Computed values

Task: estimate the r²SCAN result for cubic N2H8NaGaF6 [Fm-3m, No. 225].
Answer: band-gap shift per unit pressure 111 meV/GPa, theoretical band gap volume deformation potential -4.95 eV, theoretical V(∂E_g^dir/∂V) -4.95 eV and bulk modulus (K) 44.6 GPa